First-principles data

ordered BaSr0.875Ca0.125BiInO6 in P1 / B3LYP / E_f: -2.00 eV/atom
Ga7CuSi8O28 in P1 / r²SCAN / shear modulus: 69 GPa / elastic modulus: 176 GPa